Calculated properties

* Cr1 Mo1 O6 Rh1 (P4_2nm, tetragonal): r2SCAN+U net magnetization 0.0 μB per atom
* La2 O1 Sc2 (P4/mmm, tetragonal): r2SCAN net magnetization 0.0 μB per atom